monoclinic HfZr2C2 (C2/c) by r2SCAN meta-GGA → first-neighbor distance r(Hf–C) 2.24 Å, first-neighbor distance r(Zr–C) 2.27 Å
trigonal MgTiPd2Ga2 (P-3m1) by r2SCAN meta-GGA → first-neighbor distance r(Pd–Ga) 2.51 Å, first-neighbor distance r(Ti–Ga) 2.84 Å, first-neighbor distance r(Mg–Ti) 2.93 Å
Li2Rh (P6/mmm) by r2SCAN meta-GGA → distance between nearest lithium atoms 2.44 Å, distance between nearest rhodium atoms 2.44 Å
orthorhombic Zr6RhS2 (Pnnm) by r2SCAN meta-GGA → first-neighbor distance r(Zr–S) 2.65 Å, first-neighbor distance r(Zr–Rh) 2.67 Å
monoclinic Ba2Ag2Zn3 (C2/m) by r2SCAN meta-GGA → distance between nearest zinc atoms 2.50 Å, first-neighbor distance r(Ag–Zn) 2.71 Å, first-neighbor distance r(Ba–Ag) 3.38 Å
triclinic C12H25NO5 (P1) by r2SCAN+rVV10 → first-neighbor distance r(H–O) 0.98 Å, first-neighbor distance r(H–N) 1.03 Å, first-neighbor distance r(C–H) 1.09 Å, first-neighbor distance r(C–O) 1.22 Å, distance between nearest carbon atoms 1.51 Å, first-neighbor distance r(C–N) 1.52 Å
rhombohedral Ag6NiBr12 (R-3) by r2SCAN+U+rVV10 → first-neighbor distance r(Ni–Br) 2.55 Å, first-neighbor distance r(Ag–Br) 2.59 Å
orthorhombic K2BaCu(NO2)6 (potassium barium hexanitrocuprate(II)) (Fmmm) by r2SCAN meta-GGA → first-neighbor distance r(N–O) 1.24 Å, first-neighbor distance r(Cu–N) 2.02 Å, first-neighbor distance r(Ba–O) 2.84 Å, first-neighbor distance r(K–O) 3.10 Å
monoclinic C13H8F2O (C2/c) by r2SCAN+rVV10 → first-neighbor distance r(C–H) 1.08 Å, first-neighbor distance r(C–O) 1.23 Å, first-neighbor distance r(C–F) 1.35 Å, distance between nearest carbon atoms 1.38 Å
trigonal SrPdSbO6 (P312) by r2SCAN meta-GGA → first-neighbor distance r(Pd–O) 1.98 Å, first-neighbor distance r(Sb–O) 1.99 Å, first-neighbor distance r(Sr–O) 2.52 Å
MnNiAu (Imm2) by r2SCAN meta-GGA → first-neighbor distance r(Mn–Ni) 2.55 Å, first-neighbor distance r(Ni–Au) 2.70 Å
NaMoSi2O6 (C2/c) by r2SCAN+U → first-neighbor distance r(Si–O) 1.58 Å, first-neighbor distance r(Mo–O) 2.08 Å, first-neighbor distance r(Na–O) 2.26 Å
monoclinic Tl3Br7F (Cm) by r2SCAN+rVV10 → first-neighbor distance r(Tl–F) 2.35 Å, first-neighbor distance r(Tl–Br) 2.68 Å
orthorhombic LaYAlSi (Amm2) by r2SCAN meta-GGA → first-neighbor distance r(Al–Si) 2.55 Å, first-neighbor distance r(Y–Si) 3.11 Å, first-neighbor distance r(La–Al) 3.16 Å
Ac3NpO7 (Cmcm) by r2SCAN meta-GGA → first-neighbor distance r(Np–O) 2.12 Å, first-neighbor distance r(Ac–O) 2.43 Å
monoclinic Sr2EuUO6 (P21/c) by r2SCAN meta-GGA → first-neighbor distance r(U–O) 2.12 Å, first-neighbor distance r(Eu–O) 2.35 Å, first-neighbor distance r(Sr–O) 2.50 Å